formula	space group	case	theory	result
CaMg14NiO16	Pmmm	-	r2SCAN+U	rms displacement of Ni along the a axis at 298 K 0.061 Å; rms displacement of Ni along the b axis at 298 K 0.052 Å; r.m.s. amplitude of thermal vibration of Ni along the c-axis at T = 298 K 0.063 Å; rms displacement of O along the a axis at 298 K 0.065 Å; rms displacement of O along the b axis at 298 K 0.065 Å; r.m.s. amplitude of thermal vibration of O along the c-axis at T = 298 K 0.065 Å
Mn2ScInO6	R3, rhombohedral	300 K	r2SCAN+U	lattice contribution to the thermal conductivity 8.3 W m⁻¹ K⁻¹; phonon thermal conductivity of the isotopically pure crystal 8.3 W m⁻¹ K⁻¹; lattice thermal conductivity at a grain size of 100 nm 4.9 W m⁻¹ K⁻¹; phonon thermal diffusivity D_ph 2.9 mm²/s; C_V 2.89 MJ/(m³ K); heat-capacity-weighted relative anharmonic linewidth (% of phonon frequency) 1.6